{"compound": "VW2MoSi8", "space_group": "P4/mmm", "system": "neutral Si-on-Mo antisite, 48-atom cell", "method": "OFR2", "density of states within about 0.4 eV of the Fermi level [states/eV per atom]": 0.262}
{"compound": "Nb₃MnSe₆", "space_group": "P6₃22", "system": "Ti(Nb) center (site 2 of 2), site fraction 1/12", "method": "r²SCAN", "density of states within about 0.4 eV of the Fermi level [states/eV per atom]": 0.374, "net spin moment of the cell [μB]": 16.08, "largest spin moment on one atom [μB]": 4.322}
{"compound": "Ta3NbRu6", "space_group": "Amm2", "method": "r²SCAN", "density of states within about 0.4 eV of the Fermi level [states/eV per atom]": 0.622, "energy of mixing from Ta2Ru3 and Nb2Ru3 in the I4/mmm structure [meV/atom]": -0.095}
{"compound": "A15 Nb₃Pt", "system": "Ni(Pt) center, 12.5% Ni substitution", "method": "OFR2", "remark": "doubtful: the average over energy may be far from the value at the Fermi level itself, and can even change the other way", "density of states within about 0.4 eV of the Fermi level [states/eV per atom]": 1.084}
{"compound": "Mg₄IrPdGe₂", "space_group": "P-6m2", "system": "neutral V(Pd) center, periodic cell with 32 atoms", "method": "GGA-PBEsol", "density of states within about 0.4 eV of the Fermi level [states/eV per atom]": 0.234}
{"compound": "BaMgPt₂In", "space_group": "I-4m2", "method": "optPBE-vdW", "density of states within about 0.4 eV of the Fermi level [states/eV per atom]": 0.476}
{"compound": "hcp Al", "space_group": "P63/mmc", "system": "Ge substituting for Al, 2.08% Ge", "method": "MS-B86bl", "density of states within about 0.4 eV of the Fermi level [states/eV per atom]": 0.428}
{"compound": "MgVRuCo", "space_group": "F-43m", "system": "neutral v(Co) center, periodic cell with 32 atoms", "method": "r²SCAN", "remark": "doubtful: the average over energy may be far from the value at the Fermi level itself, and can even change the other way", "density of states within about 0.4 eV of the Fermi level [states/eV per atom]": 0.447}
{"compound": "VPt₈", "space_group": "I4/mmm", "system": "Ge(Pt) center (next to 10 Pt and 2 V), site fraction 1/24", "method": "HISS", "density of states within about 0.4 eV of the Fermi level [states/eV per atom]": 0.642}
{"compound": "Ca₆TaO₈", "space_group": "I4/mmm", "method": "MS-PBEl", "density of states within about 0.4 eV of the Fermi level [states/eV per atom]": 0.331}
{"compound": "La₁₀Ge₃As₃", "space_group": "P-62m", "system": "Pb(Ge) center, site fraction 1/6", "method": "r²SCAN", "density of states within about 0.4 eV of the Fermi level [states/eV per atom]": 0.914}
{"compound": "HfCoNiSi₃", "space_group": "R3m", "system": "Al(Ni) center, site fraction 1/4", "method": "r2SCAN+rVV10", "density of states within about 0.4 eV of the Fermi level [states/eV per atom]": 0.382}
{"compound": "Ca₂La₂Ru", "space_group": "P2/m", "system": "Fe(Ru) center, site fraction 1/6", "method": "HSE", "remark": "doubtful: the cells may differ in a second way, such as a distortion that only some of them made, so their differences needn't come from the stated change", "density of states within about 0.4 eV of the Fermi level [states/eV per atom]": 0.761}
{"compound": "La2RhSi3", "space_group": "P6/mmm", "system": "neutral Si-on-Rh antisite, 24-atom cell", "method": "r²SCAN", "density of states within about 0.4 eV of the Fermi level [states/eV per atom]": 0.415}
{"compound": "TiCoAl", "space_group": "I4mm", "system": "neutral V(Ti) center, periodic cell with 27 atoms", "method": "r²SCAN", "density of states within about 0.4 eV of the Fermi level [states/eV per atom]": 0.813}
{"compound": "Fe₄Co", "space_group": "P-3m1", "method": "optB86b-vdW", "density of states within about 0.4 eV of the Fermi level [states/eV per atom]": 1.481}
{"compound": "PtNi₃Ge₂", "space_group": "P4mm", "system": "Ga(Ge) center (next to 5 Ni and 4 Pt), 12.5% Ga substitution", "method": "HSE", "density of states within about 0.4 eV of the Fermi level [states/eV per atom]": 0.132}
{"compound": "NbFe₄Rh", "space_group": "F-43m", "system": "Mn(Nb) center, site fraction 1/4", "method": "GGA-PBEsol", "remark": "doubtful", "density of states within about 0.4 eV of the Fermi level [states/eV per atom]": 1.076, "spin polarisation near the Fermi level [%]": 0.15, "net spin moment of the cell [μB]": 24.71, "largest spin moment on one atom [μB]": 2.978}
{"compound": "Mg₂Pt₆B", "space_group": "Fm-3m", "system": "Cd(Mg) center, site fraction 1/8", "method": "GGA-PBEsol", "density of states within about 0.4 eV of the Fermi level [states/eV per atom]": 0.485}
{"compound": "Ti₆Rh₇Al₁₆", "space_group": "Fm-3m", "system": "neutral V(Al) center (9-fold site), periodic cell with 29 atoms", "method": "HSE", "density of states within about 0.4 eV of the Fermi level [states/eV per atom]": 0.408}
{"compound": "Mg5Zn", "space_group": "Pmmm", "system": "Cd substituting for Zn, 1 in 12", "method": "HSE", "density of states within about 0.4 eV of the Fermi level [states/eV per atom]": 0.340}
{"compound": "Hf₂Ta₂Se₇Te", "space_group": "Pm", "system": "Cl(Se) center (site 5 of 7), site fraction 1/14", "method": "r2SCAN+D3(BJ)", "density of states within about 0.4 eV of the Fermi level [states/eV per atom]": 0.411}
{"compound": "Nb₅Se₂", "space_group": "I4/mmm", "system": "Sb(Nb) center (8-fold site), site fraction 1/25", "method": "GFN1-xTB (tight binding)", "density of states within about 0.4 eV of the Fermi level [states/eV per atom]": 1.647}
{"compound": "MgCu9Sn2", "space_group": "C2/m", "system": "neutral Cu-on-Sn antisite, 36-atom cell", "method": "r²SCAN", "density of states within about 0.4 eV of the Fermi level [states/eV per atom]": 0.354}
{"compound": "BaPd₄Bi₂", "space_group": "P4₂/mnm", "system": "Cd(Bi) center, site fraction 1/8", "method": "HSE", "density of states within about 0.4 eV of the Fermi level [states/eV per atom]": 0.411}
{"compound": "TbRuGa₃", "space_group": "Pm-3m", "system": "Ag(Ru) center, site fraction 1/6", "method": "optPBE-vdW", "density of states within about 0.4 eV of the Fermi level [states/eV per atom]": 1.050, "spin polarisation near the Fermi level [%]": -62.74, "largest spin moment on one atom [μB]": 5.693}
{"compound": "CaLaN₄", "space_group": "C2", "system": "Cd(Ca) center, site fraction 1/4", "method": "HSE", "density of states within about 0.4 eV of the Fermi level [states/eV per atom]": 0.385}
{"compound": "NiAs-type AlP", "space_group": "P6₃/mmc", "system": "Ir(Al) center, 6.25% Ir substitution", "method": "HSE", "density of states within about 0.4 eV of the Fermi level [states/eV per atom]": 0.086}
{"compound": "Zr₄Ir₃Co", "space_group": "Pm", "method": "HSE", "density of states within about 0.4 eV of the Fermi level [states/eV per atom]": 0.468}
{"compound": "Pd₁₂Sn₃Bi", "space_group": "P4/mmm", "system": "neutral V(Pd) center (site 1 of 5), periodic cell with 32 atoms", "method": "r²SCAN", "density of states within about 0.4 eV of the Fermi level [states/eV per atom]": 0.310}
{"compound": "SrCrNiP₂", "space_group": "I-4m2", "method": "HSE", "density of states within about 0.4 eV of the Fermi level [states/eV per atom]": 0.415}
{"compound": "Ta₂Pd₉Au", "space_group": "P4/mmm", "system": "neutral V(Ta) center, periodic cell with 24 atoms", "method": "GGA-PBEsol", "density of states within about 0.4 eV of the Fermi level [states/eV per atom]": 0.746}